Computed values

Crystal	Symmetry	Case	Theory	Remark	⁹¹Zr hyperfine interaction tensor eigenvalue closest to zero [MHz]	A(⁹¹Zr) principal value (middle in magnitude) [MHz]	A(⁹¹Zr) principal value (largest in magnitude) [MHz]
monoclinic ZrO2	P21/c	Al on Zr's site next to Cl on O's site, charge -1, spin 1/2, on the O site with 3 Zr at a mean 2.09 Å, about C1 symmetry, nucleus: Zr with 7 O at 2.05 to 2.30 Å, 3.29 Å from the atom with the most spin	hybrid DFT (HSE06)	hardly checked against measurements for such a metal; much of the isotropic part may be the PAW potential's error; the isotropic part is numerically unsure by about 3 MHz; the orbital term is left out, and may be large; the isotropic part lacks core polarization	6.52	9.14	11.1